Simulation summary

Calculations on TlTm (Pm3̄m) with DFT-r2SCAN yield an ε2 at 3 eV excluding the intraband (Drude) term of 9.5 and an ε2 at 5 eV excluding the intraband (Drude) term of 5.7. With DFT-r2SCAN, we obtain for Al₉Ru₂Ca (P6/mmm) a volume per atom of 17 Å³ per atom. Calculations on RbCeCdS3 (Cmcm) with r2SCAN+rVV10 yield a volume per atom of 28 Å³ per atom. With r2SCAN+rVV10, we obtain for C11H11Cl4N3OPd (P-1) a dNN(N–H) of 1.02 Å, a dNN(C–H) of 1.08 Å, a dNN(C–O) of 1.22 Å, a dNN(C–N) of 1.34 Å, a C–C nearest-neighbor distance of 1.37 Å and a dNN(H–Cl) of 2.15 Å.